## VCoAg (100) surface in Imm2, 5.9 Å thick film
GGA-PBE results
remark: doubtful
workfunction: 4.22 eV

## LaBa$_{2}$TaO$_{6}$ (010) surface in C2/m, 6.1 Å thick film
GGA-PBEsol results
average nearest-neighbor distance ⟨d$_{NN}$⟩: 2.134 Å
slab thickness between the outermost nuclei: 4.858 Å
shortest interatomic distance: 1.861 Å

## ordered Ga$_{1.5}$Al$_{0.5}$O$_{3}$ in R3
GGA-PBEsol results
formation enthalpy: -2.25 eV atom⁻¹

## ordered PbTe$_{0.25}$Se$_{0.75}$ in Pm-3m
PET-OMat-S (machine-learned potential) results
excess enthalpy over a mechanical mixture of Fm-3m PbSe and Fm-3m PbTe: 21.66 meV atom⁻¹

## tantalum(V) oxide (Ta$_{2}$O$_{5}$) in Cmmm, $\mathrm{Va_{O}}^{0}$ (site 3 of 3), simulation box of 28 atoms
HSE06@PBE results
computed largest eigenvalue gap in the neighborhood of the Fermi level: 2.078 eV
computed electronic gap between occupied and empty levels: 2.078 eV
observed: undoped Ta2O5 (phase not stated): band gap = 4.0 eV

## aluminum (Al) in Fm-3m, $\mathrm{Va_{Al}}^{0}$, simulation box of 27 atoms
r²SCAN results
remark: doubtful: the k-mesh, or the interpolation on it, may be too coarse
mean density of states in a window of roughly ±0.4 eV centred on E$_{F}$: 0.337 states/eV per atom

## PtNiSi$_{2}$ in P4mm, $\mathrm{Ni_{Pt}}^{0}$, simulation box of 32 atoms
GGA-PBE results
mean density of states in a window of roughly ±0.4 eV centred on E$_{F}$: 0.259 states/eV per atom

## Ga$_{3}$As$_{2}$N in Cmc2$_{1}$
LDA results
V/N: 17.8 Å³ per atom